Simulation summary

We ran PBEsol on a nanosheet of GeSSb₂Te₃ (remark: doubtful: the k-points may have missed a band edge, or a crossing of bands) and found that its hole mass (harmonic mean over directions) is 0.177 m_e. We ran MACE-MPA-0 (machine-learned potential) on ZrCo2H4 (I41/a) and found that its elastic constant C44 is 61.45 GPa. When Al₆As₂PSb₃ (Pm) is calculated with PBEsol, the calculated smallest direct gap is 0.527 eV. When O₉Pb₃TiZr₂ (Amm2) (-4.5% biaxial strain in the (100) plane, other dimensions held) is calculated with PBE, the energy relative to the unstrained cell is 54.10 meV/atom and the mean in-plane stress, positive in tension is -15.67 GPa. We ran r2SCAN on FePdPt₂ (I4/mmm) and found that its density of states within about 0.2 eV of the Fermi level is 0.682 states/eV per atom, its mean Fermi velocity is 3.900 10⁵ m/s, its spin polarisation near the Fermi level is -16.62 % and its largest spin moment on one atom is 3.414 μB. When zinc blende ZnS (F4̄3m) is calculated with LDA, the mean electron effective mass is 0.17 m_e. In experiments on it, the electron mass is 0.34 m_e (cubic). We ran LDA on AgCaGaSb₂ (P3m1) (-1% biaxial strain in the (0001) plane) and found that its density of states within about 0.2 eV of the Fermi level is 0.292 states/eV per atom. When CsCl-type SiRu (Pm-3m) (-1.6% biaxial strain in the (001) plane) is calculated with PET-OMat-S (machine-learned potential) (remark: without LO-TO splitting), the highest zone-center phonon frequency is 254 cm-1. When AlAs₄BGa₂ (Pm) (+0.75% uniaxial strain along [100]) is calculated with PBEsol0, the calculated smallest direct gap is 1.989 eV. We ran PBE on NbW₃ (R3̄m) and found that its density of states within about 0.4 eV of the Fermi level is 1.065 states/eV per atom. When Fe₇Mn (Cmmm) is calculated with PET-OMat-S (machine-learned potential), the volume is 11 Å³/atom. When GeGa2Te4 (R-3m) (+3% uniaxial strain along [0001], other dimensions held) is calculated with optB86b-vdW, the density of states within about 0.2 eV of the Fermi level is 0.376 states/eV per atom.